DFT results

Compound  Case  Theory  Remark  Result
monoclinic Ga2O3 (β phase, C2/m) with a substitutional Ti density of 9.5×10²⁰/cm³ (2.5% of the Ga lattice sites)  neutral dopants periodically arranged on sites with 6-fold oxygen coordination, undoped lattice constants from r2SCAN, SOC omitted  TASK on r²SCAN geometries  not checked against measurements; one dopant per cell can't show mixed charge states  number of free carriers per dopant in the host's bands 0.00
In2O3 (Ia-3) doped with aluminum to 9.5×10²⁰ cm⁻³ (3.12% of the indium sites)  r2SCAN cell dimensions of the dopant-free crystal, periodic neutral dopants on 6-coordinate sites with O ligands, local point group -3, spin-orbit effects excluded  r2SCAN  not checked against measurements; another form is close in energy, and other methods may prefer it  number of free carriers per dopant in the host's bands 0.00
P63mc ZnO containing 2.6×10²¹ cm⁻³ of Ge_Zn substitutional defects (6.25% of Zn sites)  periodic charge-neutral doping, pristine r2SCAN lattice constants, SOC not included  LAK on r²SCAN geometries  not checked against measurements; one dopant per cell can't show mixed charge states  number of free carriers per dopant in the host's bands 0.00
GaN (P63mc) with Si on 6.25% of the N sites (2.7×10²¹ cm⁻³)  periodic array of neutral dopants, at the undoped r2SCAN lattice, no spin-orbit coupling  TASK on r²SCAN geometries  not checked against measurements; one dopant per cell can't show mixed charge states  number of free carriers per dopant in the host's bands 0.00
SiGe (F-43m) with a substitutional tin concentration of 1.5×10²¹ cm⁻³ (6.25% of the silicon sublattice)  ordered alloy, neutral dopants in a periodic supercell, undoped r2SCAN lattice parameters, without SOC  LAK on r²SCAN geometries  not checked against measurements  number of free carriers per dopant in the host's bands 0.00
nitrogen-doped Si3Ge (P-4m2) containing 7.5×10²⁰ cm⁻³ of substitutional N_Si (2.08% of that sublattice)  ordered alloy, periodic array of neutral dopants, site beside 4 Si, at the undoped r2SCAN lattice, site symmetry m, no spin-orbit coupling  HSE06 on r²SCAN geometries  not checked against measurements; one dopant per cell can't show mixed charge states  number of free carriers per dopant in the host's bands 0.00
SiGe:Sn (F-43m, N_Sn = 2.2×10²⁰ cm⁻³, 0.926% of Si sites)  ordered alloy, neutral dopants in a periodic supercell, undoped r2SCAN lattice parameters, without SOC  r2SCAN  not checked against measurements  number of free carriers per dopant in the host's bands 0.00
Si:Ge (Fd-3m, [Ge] = 3.9×10²⁰ cm⁻³, 0.781% of Si sites)  periodic charge-neutral doping, pristine r2SCAN lattice constants, SOC not included  LAK on r²SCAN geometries  not checked against measurements  number of free carriers per dopant in the host's bands 0.00
SiGe:Sn (F-43m, N_Sn = 3.7×10²⁰ cm⁻³, 1.56% of Si sites)  ordered alloy, neutral dopants in a periodic supercell, undoped r2SCAN lattice parameters, without SOC  r2SCAN  not checked against measurements  number of free carriers per dopant in the host's bands 0.00
monoclinic β polymorph of Ga2O3 (C2/m) with Ga-site B doping (site fraction 8.33%, dopant density 3.2×10²¹/cm³)  neutral dopants periodically arranged on sites with 4-fold oxygen coordination, undoped lattice constants from r2SCAN, SOC omitted  HSE06 on r²SCAN geometries  not checked against measurements  number of free carriers per dopant in the host's bands 0.00; calculated band gap of the undoped host 4.151 eV
P42/mnm phase of SnO2 containing 1.7×10²¹ cerium atoms per cm³ in place of 6.25% of its tin atoms  periodic charge-neutral doping, pristine r2SCAN lattice constants, SOC not included  TASK on r²SCAN geometries  not checked against measurements  number of free carriers per dopant in the host's bands 0.00
InGaZnO4 in the R3m structure with 25% Y occupancy of the Ga positions (dopant density 3.1×10²¹ cm⁻³)  crystal with separate Ga and Zn layers, neutral dopants in a periodic supercell, undoped r2SCAN lattice parameters, without SOC  HSE06 on r²SCAN geometries  not checked against measurements  number of free carriers per dopant in the host's bands 0.00; calculated band gap of the undoped host 2.996 eV; calculated gap between the doped cell's filled and empty bands (at the sampled k-points) 3.160 eV
InGaZnO4 in the R3m structure with 25% Tl occupancy of the Ga positions (dopant density 3.1×10²¹ cm⁻³)  crystal with separate Ga and Zn layers, neutral dopants in a periodic supercell, undoped r2SCAN lattice parameters, without SOC  TASK on r²SCAN geometries  not checked against measurements  number of free carriers per dopant in the host's bands 0.00
InAs (F-43m) with Bi on 3.12% of the As sites (5.6×10²⁰ cm⁻³)  periodic array of neutral dopants, at the undoped r2SCAN+rVV10 lattice, no spin-orbit coupling  HSE06 on r²SCAN geometries  not checked against measurements  number of free carriers per dopant in the host's bands 0.00; calculated band gap of the undoped host 0.381 eV; calculated gap between the doped cell's filled and empty bands (at the sampled k-points) 0.335 eV
β-Ga2O3 (C2/m) with S on 2.78% of the O sites (1.6×10²¹ cm⁻³)  periodic array of neutral dopants, site beside 3 Ga (1 of them tetrahedral), at the undoped r2SCAN lattice, no spin-orbit coupling  LAK on r²SCAN geometries  not checked against measurements  number of free carriers per dopant in the host's bands 0.00
P63mc ZnO containing 1.2×10²¹ cm⁻³ of Cd_Zn substitutional defects (2.78% of Zn sites)  periodic charge-neutral doping, pristine r2SCAN lattice constants, SOC not included  r2SCAN  not checked against measurements  number of free carriers per dopant in the host's bands 0.00